Simulation summary

bare rutile GeO$_2$(110), ordered monolayer of the thiol C4H10S (R-SH → RS* + H*, R = butyl, H* on a surface anion), Γ = 2.8 molecules nm⁻², 1/cell | BEEF-vdW on rev-vdW-DF2 geometries (remark: not checked against measurements; sensitive to the slab's thickness) | reaction energy per molecule (from the uncoated surface and the gas, negative if favourable): -1.32 eV